When the (101) surface of Ag3Cu2 (space group P4/mmm) (11.1 Å film) is calculated with PBEsol, the electron work function is 4.40 eV.
We ran PBEsol on the (110) surface plane of Ti₅Ru₄Al (space group P4/mmm) (slab thickness = 6.5 Å) and found that its surface formation energy is 2.54 J m⁻².